{"formula": "Pt3ZrCa2Ge4", "sg": "P-4m2, #115", "case": "neutral V_Pt center (8-fold site), 30-atom cell", "xc": "optB88-vdW", "electronic density of states near the Fermi level (within about 0.4 eV) [states/eV per atom]": 0.482}
{"formula": "NbMoSi", "sg": "P31m", "case": "Ga substituting for Si (9-fold site), 1 in 9", "xc": "DFT-PBEsol", "electronic density of states near the Fermi level (within about 0.4 eV) [states/eV per atom]": 0.470}
{"formula": "ordered PtSe1.4Te0.6", "sg": "Cm, #8", "case": "neutral Te_Se center (site 3 of 7), 45-atom cell", "xc": "N12", "electronic density of states near the Fermi level (within about 0.4 eV) [states/eV per atom]": 0.339}
{"formula": "Ta2Hf2C3N", "sg": "Pmmm, #47", "xc": "HISS", "electronic density of states near the Fermi level (within about 0.4 eV) [states/eV per atom]": 0.178}
{"formula": "Ba2SrPd4Bi3", "sg": "C222", "case": "Pb substituting for Bi (5-fold site), 1 in 9", "xc": "DFT-HSE06", "electronic density of states near the Fermi level (within about 0.4 eV) [states/eV per atom]": 0.368}
{"formula": "Cu6Ag6Ru3Co", "sg": "Pm, #6", "xc": "DFT-PBEsol", "electronic density of states near the Fermi level (within about 0.4 eV) [states/eV per atom]": 0.730, "electron spin polarization in an energy window around EF [%]": -14.18, "largest local magnetic moment (spin contribution) [μB]": 1.593, "mixing energy relative to Co2Ag3Cu3 and Ru2Ag3Cu3 in the R-3m structure [meV/atom]": 4.303}
{"formula": "Sr2AgGa4Ge3", "sg": "C222", "case": "Si substituting for Ge (4-fold site), 1 in 9", "xc": "DFT-r2SCAN", "electronic density of states near the Fermi level (within about 0.4 eV) [states/eV per atom]": 0.279}
{"formula": "MgPtPdAu", "sg": "Pmmm", "case": "neutral Au vacancy, 32-atom cell", "xc": "HISS", "electronic density of states near the Fermi level (within about 0.4 eV) [states/eV per atom]": 0.329}
{"formula": "BiAu3Sr4", "sg": "I4/mmm, #139", "xc": "DFT-PBEsol", "electronic density of states near the Fermi level (within about 0.4 eV) [states/eV per atom]": 0.504}
{"formula": "1T-palladium ditelluride", "xc": "MVS", "electronic density of states near the Fermi level (within about 0.4 eV) [states/eV per atom]": 0.459}
{"formula": "Ir3MoZr4", "sg": "I4/mmm, #139", "case": "neutral V_Zr center, 32-atom cell", "xc": "HSE12s", "electronic density of states near the Fermi level (within about 0.4 eV) [states/eV per atom]": 0.326}
{"formula": "InCaB2O6", "sg": "R-3, #148", "case": "Ga_In center, 1 in 4", "xc": "DFT-HSE06", "electronic density of states near the Fermi level (within about 0.4 eV) [states/eV per atom]": 0.342}
{"formula": "AgLa4Mg3", "sg": "P4/mmm, #123", "xc": "DFT-HSE06", "electronic density of states near the Fermi level (within about 0.4 eV) [states/eV per atom]": 0.839}
{"formula": "SbTe5", "sg": "P2/m, #10", "xc": "DFT-r2SCAN", "electronic density of states near the Fermi level (within about 0.4 eV) [states/eV per atom]": 0.409}
{"formula": "PdTe4", "sg": "P-1", "case": "neutral H interstitial, 30-atom cell", "xc": "r²SCAN+D3(BJ)", "electronic density of states near the Fermi level (within about 0.4 eV) [states/eV per atom]": 0.483}
{"formula": "SrCaCu2P2", "sg": "P-3m1", "case": "neutral Ca vacancy, 24-atom cell", "xc": "r²SCAN+rVV10", "electronic density of states near the Fermi level (within about 0.4 eV) [states/eV per atom]": 0.208}
{"formula": "ZnMg4Sr", "sg": "Pmma, #51", "xc": "r²SCAN+SOC", "electronic density of states near the Fermi level (within about 0.4 eV) [states/eV per atom]": 0.464}
{"formula": "Zr2Y3N4", "sg": "P-3m1, #164", "xc": "MS-PBEl", "electronic density of states near the Fermi level (within about 0.4 eV) [states/eV per atom]": 0.374}
{"formula": "Zn4Pd3Ir", "sg": "P4/mmm, #123", "xc": "DFT-PBEsol", "electronic density of states near the Fermi level (within about 0.4 eV) [states/eV per atom]": 0.293}
{"formula": "AlIn3As3P", "sg": "P4/mmm, #123", "xc": "DFT-HSE06", "electronic density of states near the Fermi level (within about 0.4 eV) [states/eV per atom]": 0.381}
{"formula": "Sc8TiC6", "sg": "P1", "case": "close pair", "xc": "DFT-r2SCAN", "electronic density of states near the Fermi level (within about 0.4 eV) [states/eV per atom]": 0.626}
{"formula": "Ti3Ta4NbC4", "sg": "P3m1", "xc": "DFT-PBEsol", "electronic density of states near the Fermi level (within about 0.4 eV) [states/eV per atom]": 0.671}
{"formula": "AlGa4InN3As3", "sg": "P3, #143", "xc": "BEEF-vdW", "electronic density of states near the Fermi level (within about 0.4 eV) [states/eV per atom]": 0.179, "mixing energy relative to Ga5AlN3As3 and In5AlN3As3 in the P31m structure [meV/atom]": -71.56}
{"formula": "Nb4O5", "sg": "P4_2/nmc, #137", "case": "Bi_Nb center, 1 in 16", "xc": "AM05", "electronic density of states near the Fermi level (within about 0.4 eV) [states/eV per atom]": 0.344}